DFT results

[LC-ωPBE-D3(BJ)/SMD//B3LYP-D4] Sn-O bond scission by aqueous HF2⁻ in Sn(OH)3-OSi(OH)3 (a model cluster for Sn silicate), 3 added explicit waters, c(etchant) = 1 mol/L, via initial addition of the new group to the metal (remark: this method missed its lab check; the change with temperature is unreliable; the metal has fewer neighbors than in many solids, so may react far more easily than its film; the metal may hold too few waters; ωB97M-V's barriers on metals are below measured ones; forms with a further bridge, which can be much lower, were left out): common logarithm of the transition-state theory (TST) rate per bond per second in 1 molar etchant at 80 °C = 5.2
[r2SCAN with half a core hole] non-crystalline InGaZnO4 formed by cooling at 3 kelvin per picosecond, O atom (neighbours Ga at 1.80 Å (which has 4 O), Zn at 1.96 Å (4 O), In at 2.16 Å (5 O)), non-defective cell, melt-quench realization 1, spectrum broadened by 1 eV, photon energies calibrated using the experimental ZnO peak (remark: not checked against measurements; a learned potential made the glass): peak absorption cross section at the oxygen K edge (1st peak out of 6) = 0.83 Mb, peak absorption cross section at the oxygen K edge (2nd peak out of 6) = 0.96 Mb, O K-edge XAS peak height (absolute cross section, 3rd of 6 peaks) = 0.99 Mb, O K-edge XAS peak cross-section (peak 4 of 6) = 0.51 Mb, O K-edge XAS peak cross-section (peak 5 of 6) = 0.52 Mb, O K-edge XAS peak cross-section (peak 6 of 6) = 0.51 Mb
[RPBE on r2SCAN geometries] Si atom dissolved interstitially in amorphous W36Si14N50, geometry-optimized from the largest cavities, site average (remark: the same calculation in r2SCAN missed its lab check; a learned potential made the glass; a lower path may be missing; other atoms move most in some hops; some hops don't start from their lowest state; single hops understate the barrier to diffusion): min Em (single hop) = 1.06 eV, E_sol(TS) of the lowest-barrier hop, ref. bulk Si = 1.36 eV
[HSE06 on r2SCAN geometries] amorphous 3:1:2 indium-gallium-zinc oxide, O atom (bonded to 3 In and 1 Zn; 2.88 Å from the defect) at interstitial H (charge -1; as H on metal; nearest metals In at 1.7 Å, In at 3.1 Å, In at 3.3 Å, Ga at 3.6 Å and Zn at 3.7 Å) (remark: such values missed their lab check; a learned potential made the glass; usually not the lowest form at this charge; the sign means little, as η is near 1): ¹⁷O quadrupole coupling constant (C_Q) = -1.98 MHz
[r2SCAN+rVV10] CF3COOH adsorbed on bare CoSi2(111), ending in a Si-Co-Si trilayer, coverage 0.91 per nm², intact (remark: not checked against measurements; distant slab atoms move, so it may depend on the cell's size; at best metastable, as a reacted form is lower in r2SCAN+rVV10): adsorption energy (negative if bound) = -1.20 eV
[RPBE at r2SCAN's lattice] m-hafnium dioxide, nitrogen substituting for oxygen (NO), charge +2, at a 3-fold site of O, C1 symmetry, local vibrational mode: the only one, mainly a stretch of O-N (remark: its lab check passed, but had no case like this): vibrational frequency in the harmonic approximation = 950 cm-1
[r2SCAN+rVV10] Mo(NtBu)2(NMe2)2 adsorbed on TiN(111), with a full layer of O in the places of the next N, coverage 0.68 per nm², intact (remark: an idealized termination; a bond of the surface opens): net Bader charge of the adsorbate = 0.28 e, adsorbate-induced work-function shift, Δφ = -2.11 eV
[r2SCAN+rVV10] hydroxylated bixbyite In2O3 (111) slab, 3.4 bridging OH per nm², 2.3 OH per nm² replaced by Cl, reaction OH(surface) + 1/2 Cl2(g) → Cl(surface) + 1/2 O2(g) + 1/2 H2(g), 1.78 nm^2 surface supercell (remark: not checked against measurements): average reaction energy from zero to this coverage = 0.63 eV